r2SCAN predicts that iodine incorporated on the sulfur sublattice in Sc4PSe2S (space group P2/m, monoclinic) (substituted fraction x = 1/4) has an energy of substitution of 3.5 eV.